{"compound": "amorphous InGaZnO₄ (a-InGaZnO₄)", "system": "O atom (bonded to 1 In and 2 Ga; 2.84 Å from the defect) at an O vacancy holding two H (charge 0; as two H on metals; the missing O was bonded to 1 Ga and 3 Zn; nearest metals Zn at 1.7 Å, Zn at 1.9 Å, Zn at 2.5 Å, Ga at 3.1 Å and In at 3.4 Å)", "method": "r2SCAN meta-GGA", "remark": "not checked against measurements; a learned potential made the glass; with the core hole its sign may differ", "initial-state oxygen 1s core-electron binding energy minus its mean value in the film without defects [eV]": -0.26, "defect-induced initial-state shift in the O 1s binding energy of the same atom [eV]": 0.03}